Calculated properties

compound & symmetry & theory & remark & magnetic moment [μB per atom] \\
\hline
Fe₆GaMg & P4/mmm & HSE12s & doubtful: it relaxed to a cell whose proportions differ from the given one's by over 8% & 2.27 \\